First-principles data

* tetragonal SnSi3O8 (space group P-4m2): rigid-ion Morse (force field) (remark: doubtful: the cell and its end members may not have kept one structure) formation energy referenced to the Fd-3m phases of SiO2 and SnO2 35.12 meV/atom
* SnSiO4 (space group F-43m): revPBE0 (remark: doubtful: it includes the strain energy of another functional's geometry) formation energy referenced to the Fd-3m phases of SiO2 and SnO2 14.69 meV/atom
* tetragonal Sn3SiO8 (space group P-4m2): r2SCAN meta-GGA (remark: doubtful: the cell and its end members may not have kept one structure) formation energy referenced to the Fd-3m phases of SiO2 and SnO2 26.85 meV/atom